| Formula | Space group | System | Theory | Remark | Vacancy–solute binding energy, positive for attraction [eV] |
|---|---|---|---|---|---|
| Nb2N | P-31m | Mn migration by the vacancy mechanism, on Nb's site, paired with a vacancy of Nb | RPBE on r2SCAN geometries | not checked against measurements | 0.22 |